Cu2NiAsO6 [C2/c] by r2SCAN+U shifted to the HSE06 gap => calculated optical absorption onset relative to E_g 0.07 eV, direct-transition absorption onset at α = 10 × 10⁴ cm⁻¹ 2.51 eV, direct optical absorption coefficient α at λ = 589 nm 0.00 per μm, photovoltaic efficiency limit of a 0.5 μm film from direct optical transitions 13.1 %
Pt4ZrHf2Sb4 [I-42m] by r2SCAN shifted to the HSE06 gap => calculated optical absorption onset relative to E_g 0.40 eV, direct-transition absorption onset at α = 10 × 10⁴ cm⁻¹ 2.02 eV, direct optical absorption coefficient α at λ = 589 nm 15 per μm, photovoltaic efficiency limit of a 0.5 μm film from direct optical transitions 19.4 %